Computed values

Compound & Space group & System & Method & Result \\
\hline
Ge4Si9C & Cm & neutral Si-on-Ge antisite (next to 4 Si), 28-atom cell & DFT (r2SCAN) & density of states within about 0.4 eV of the Fermi level 0.057 states/eV per atom \\
Ti8Si & I4/mmm, #139 & - & DFT (r2SCAN) & lattice constant a 8.670 Å; lattice constant c 3.939 Å; density 4.610 g/cm³; mean distance to the nearest neighbour 2.797 Å; shortest distance between two atoms 2.778 Å \\